Mo(110)-(2×1) with 0.5 ML of O in threefold hollow sites, surface Mo atom (bonded to 2 O and 10 Mo, and to O of the adsorbate; 1.1 Å below the adsorbate-free surface's top heavy atom) beside intact adsorbed OH, surface coverage 0.89 nm⁻²
functional: r2SCAN+rVV10
d_min(Mo–O): 2.04 Å
longest Mo–O bond length: 2.06 Å
smallest bonded Mo–Mo distance: 2.68 Å
maximum bond distance r_max(Mo–Mo): 3.17 Å
surface–adsorbate Mo–O bond length: 2.24 Å